compound & space group & method & remark & top optical phonon [cm-1] \\
\hline
Sc3InO6 & R3 & SevenNet-l3i5 (machine-learned potential) & without LO-TO splitting & 604 \\